DFT results

## CrTi₃C₂N₂ (space group P3m1, no. 156)
DFT-PBEsol results
remark: without LO-TO splitting
highest phonon wavenumber at q = 0 (without LO–TO splitting): 716 cm^-1

## Sb₄TeSe₃Cl₄ (space group P3m1, no. 156)
TM results
me*: 0.28 m0

## Ba₂AgAuTe₂F₂ (space group P4̄m2, no. 115)
SevenNet-l3i5 (machine-learned potential) results
volume: 25.7 Å³ per atom

## MgB₄ (magnesium tetraboride) (space group Pnma, no. 62), +2.4% biaxial strain parallel to (100), zero out-of-plane strain
DFT-HSE06 results
computed smallest valence-to-conduction band gap at the same k-point: 1.172 eV
harmonic mean of the directional hole effective masses: 0.319 m0
strain-induced change in total energy: 13.45 meV/atom
average in-plane stress (tensile positive): 9.898 GPa